Relaxed structures from a DFT study of the reaction SiH2I2* → SiHI2* + H* on Co/Si-terminated CoSi(100) precovered with 4.3 PF3 per nm²

They can include metastable forms and reference structures, such as a clean host or a free molecule. Learned potentials proposed many of the starting structures, and made any amorphous part.

A slab (Co48F15P5Si48), relaxed in rev-vdW-DF2 with the first 48 atoms held:
116
Lattice="12.4992 0 0 -3.1248 9.3744 0 0 0 25" pbc="T T F"
Co 0 2.219 6
Co 6.25 2.219 6
Co 3.125 5.344 6
Co 9.374 5.344 6
Co 0 8.469 6
Co 6.25 8.469 6
Si 0.983 0 6.055
Si 7.232 0 6.055
Si 4.107 3.125 6.055
Si 10.357 3.125 6.055
Si 0.983 6.25 6.055
Si 7.232 6.25 6.055
Si 4.687 0.58 6.874
Si 10.937 0.58 6.874
Co 2.468 1.562 6.929
Co 8.718 1.562 6.929
Si 1.562 3.704 6.874
Si 7.812 3.704 6.874
Co -0.657 4.687 6.929
Co 5.593 4.687 6.929
Si -1.562 6.829 6.874
Si 4.687 6.829 6.874
Co 2.468 7.812 6.929
Co 8.718 7.812 6.929
Co 4.687 2.468 8.21
Co 10.937 2.468 8.21
Co 1.562 5.593 8.21
Co 7.812 5.593 8.21
Co -1.562 8.718 8.21
Co 4.687 8.718 8.21
Si 0.58 1.562 8.264
Si 6.829 1.562 8.264
Si 3.704 4.687 8.264
Si 9.954 4.687 8.264
Si 0.58 7.812 8.264
Si 6.829 7.812 8.264
Co 5.344 0 9.139
Co 11.594 0 9.139
Si 3.125 0.983 9.084
Si 9.374 0.983 9.084
Co 2.219 3.125 9.139
Co 8.469 3.125 9.139
Si 0 4.107 9.084
Si 6.25 4.107 9.084
Co -0.906 6.25 9.139
Co 5.344 6.25 9.139
Si 3.125 7.232 9.084
Si 9.374 7.232 9.084
Co 0.014 2.219 10.421
Co 6.265 2.224 10.422
Co 3.14 5.346 10.418
Co 9.386 5.335 10.415
Co 0.011 8.475 10.425
Co 6.268 8.474 10.425
Si 0.984 0 10.493
Si 7.241 0.008 10.492
Si 4.112 3.135 10.49
Si 10.361 3.125 10.496
Si 0.987 6.255 10.49
Si 7.233 6.252 10.486
Si 4.708 0.573 11.29
Si 10.949 0.556 11.305
Co 2.463 1.562 11.344
Si 1.583 3.689 11.297
Si 7.83 3.696 11.295
Co -0.661 4.695 11.335
Co 5.585 4.691 11.345
Si -1.555 6.819 11.302
Si 4.701 6.813 11.301
Co 2.457 7.817 11.34
Co 8.733 7.778 11.3
Co 8.718 1.564 11.359
Co 4.727 2.45 12.596
Co 10.987 2.461 12.607
Co 1.613 5.561 12.598
Co 7.853 5.582 12.593
Co -1.523 8.701 12.611
Co 4.724 8.687 12.592
Si 0.598 1.503 12.877
Si 6.855 1.5 12.865
Si 3.721 4.614 12.906
Si 9.97 4.647 12.868
Si 0.602 7.746 12.865
Si 6.846 7.759 12.878
Si 3.215 0.874 13.414
Si 0.069 4.024 13.417
Si 6.333 4.014 13.423
Si 3.194 7.145 13.426
Si 9.44 7.167 13.442
Co 8.448 9.291 13.42
Si 9.467 0.895 13.473
Co 8.482 3.03 13.549
Co 2.223 2.976 13.568
Co -0.877 6.134 13.554
Co 5.35 6.12 13.564
Co 2.241 9.266 13.554
P 5.636 0.221 15.578
P 2.168 2.923 15.633
P 8.787 3.301 15.579
P 5.449 6.231 15.629
P -0.572 6.398 15.585
F 5.36 1.68 16.123
F 8.679 4.778 16.136
F 0.903 6.242 16.134
F 7.081 0.031 16.186
F 10.193 2.931 16.197
F -0.9 7.812 16.209
F 6.423 7.274 16.308
F 2.444 1.569 16.411
F 0.816 3.281 16.379
F 4.145 6.594 16.449
F 3.127 3.848 16.479
F 5.865 4.97 16.486
F 7.898 2.614 16.681
F -1.28 5.525 16.686
F 1.715 8.816 16.688
